DFT results

Q: What does PBE give for substitutional selenium on the bismuth site (next to 2 Li and 9 Na) in Bi₂Li₃Na₃ [P6̄m2] (1 in 6)?
A: The substitution energy is -1.1 eV.

Task: estimate the r²SCAN+D4 result for substitutional phosphorus on the selenium site (site 1 of 4) in GaIn₃Se₄ [P3m1] (1 in 16) (remark: doubtful: it includes the strain energy of another functional's geometry).
Answer: substitution energy 1.9 eV

Task: estimate the PET-MAD-S 1.6 (machine-learned potential) result for Si substituting for Ga (site 2 of 3) in Ga3AsP2 [P21] (1 in 12).
Answer: substitution energy 0.8 eV

Task: estimate the MACE-MPA-0 (machine-learned potential) result for substitutional cadmium on the aluminum site (site 3 of 3) in Al₃Zr [C2/m] (1 in 24).
Answer: substitution energy 0.8 eV